Computed values

Q: What does LAK on r2SCAN geometries give for an H atom (neighbours Ga at 1.59 Å (which has 3 O), Zn at 1.98 Å (3 O); nearest O at 2.82 and 2.84 Å) at an O vacancy holding one H (charge +1; as H on metal; the missing O was bonded to 2 Ga and 1 Zn; nearest metals Ga at 1.8 Å, Zn at 2.0 Å, Ga at 2.7 Å, Zn at 3.1 Å and Zn at 3.6 Å) in low-density amorphous structure of InGaZnO4 at 5.24 grams per cubic centimetre (remark: such values missed their lab check, which had only other elements; a learned potential made the glass)?
A: The ²H quadrupolar coupling constant (C_Q) is 0.074 MHz and the asymmetry parameter η of the electric field gradient tensor is 0.18.